Calculated properties

Formula & Symmetry & Method & Result \\
\hline
CuHfIrPt & Pmmm & r²SCAN & formation energy per atom -0.8 eV per atom \\
GeHg₂S₄ & I4̄ & r2SCAN shifted to the HSE06 gap & n(0) 2.62; optical dielectric constant 6.86; index of refraction at 589 nm 2.99; zero-frequency electronic birefringence Δn(0) 0.064; Δn(589 nm) 0.083; direct absorption onset at α = 1 μm⁻¹ 2.04 eV \\
AgDySe₂ & P2₁2₁2₁ & r²SCAN & electron DOS effective mass 1.6 m_e; NC (300 K) 5e+19 per cm³; CB1–CB2 separation 0.00 eV; hole eff. mass 0.60 m_e; effective hole mass for density of states calculations 0.60 m_e; effective DOS Nv (T = 300 K) 1.2e+19 per cm³ \\
InLa₅Se₄ & I4/m & r2SCAN+rVV10 & volume per atom 30 Å³ per atom \\
C₈H₇BrO₂Ru & P1̄ & r2SCAN+rVV10 & convex hull distance ΔE_hull 176 meV per atom; cohesive energy 5.09 eV per atom; crystallographic density Dx 2.38 g/cm^3 \\
pyrochlore Hg₂O₇Os₂ & - & r²SCAN & absolute local spin moment on Os including SOC 0.94 μB \\
Ca2SnGeSe4 & P2/m & r2SCAN+rVV10 & formation energy per atom -1.2 eV per atom \\
Al₁₀Ba₃GeO₂₀ & C2/m & r²SCAN & band gap pressure coefficient 48.6 meV/GPa; computed band-gap deformation potential dE_g/d ln V -6.59 eV; computed direct-gap volume deformation potential aV -6.10 eV; modulus of hydrostatic compression 136 GPa \\
C₂₄H₁₆Cl₂Cu₂N₂O₂ & P1̄ & r2SCAN+rVV10 & elastic tensor component C24 -1.3 GPa; elastic tensor component C25 -1.4 GPa; elastic tensor component C26 -3.5 GPa; elastic tensor component C34 5.7 GPa; elastic tensor component C35 -10.3 GPa; elastic tensor component C36 -4.0 GPa \\
Y2FeAl8 & P4/mmm & r²SCAN & modulus of elasticity in shear 73.8 GPa; Young's modulus 172 GPa; ν 0.17; crystallographic density Dx 3.76 g/cm^3; modulus of hydrostatic compression 86.6 GPa; Ranganathan–Ostoja-Starzewski anisotropy index 0.00 \\
MgPd₂Sr₂Zn & Ibam & r²SCAN & real permittivity ε′ at 633 nm -10; imaginary part of the dielectric function at 633 nm 10 \\
Al₄Au₃Ba₂Pd & P4̄m2 & r²SCAN & formation energy per atom -0.7 eV per atom \\
BaIrRhZn & R3m & r²SCAN & average Bader charge of Ba 1.29 e; average Bader charge of Rh -0.54 e; average Bader charge of Ir -0.91 e; average Bader charge of Zn 0.15 e \\
IrNbPtRu & Pmmm & r²SCAN & elastic tensor component C44 221 GPa; elastic tensor component C55 231 GPa; elastic tensor component C66 241 GPa \\
Ca6AsP2N & P21/c & r²SCAN & As 4s orbital occupancy per atom 1.8; band center ε_4s − E_VBM of occupied As states -9.18 eV; As 4p orbital occupancy per atom 5.0; band center ε_4p − E_VBM of occupied As states -0.94 eV; P 3p orbital occupancy per atom 4.9; band center ε_3p − E_VBM of occupied P states -1.25 eV \\
Ru₃Ta & P6₃/mmc & r²SCAN & average Bader charge of Ta 1.41 e; average Bader charge of Ru -0.47 e \\
tetrahedral FeLiO₂ & - & r²SCAN & average spin moment per Fe atom including induced moments 4.64 μB \\
Sr2Pd6BiSb & C2/m & r²SCAN & Bader volume averaged over Sr sites 20.1 Å^3; Bader volume averaged over Pd sites 23.0 Å^3; Bader volume averaged over Bi sites 28.3 Å^3; Bader volume averaged over Sb sites 24.6 Å^3 \\
HfSe₆Zr₃ & C2/m & r²SCAN & interband part of Im ε(ω) at a photon energy of 3 eV 4.0; interband part of Im ε(ω) at a photon energy of 5 eV 8.6 \\
O₆PdPt₂Zn & Cmmm & r²SCAN & mh* (∥ c) 0.50 m_e; mh* (∥ b) 11 m_e; hole effective mass along a 12 m_e \\
La₇Y & Fm3̄m & r²SCAN & N_5d(EF) of La in states/(eV·La atom) 1.34; N_4f(EF) of La in states/(eV·La atom) 0.15; N_4d(EF) of Y in states/(eV·Y atom) 1.72 \\
Ni₄ZnZr & F4̄3m & r²SCAN & formation energy per atom -0.4 eV per atom \\
IrNi₂Pt₂Rh₂ & C2/m & r²SCAN & electronic DOS at the Fermi energy 1.22 per eV per atom \\
langasite-type Ba₃Ga₂Ge₄O₁₄ & - & r²SCAN & mh* (ab plane) 6.4 m_e; mh* (∥ c) 8.6 m_e \\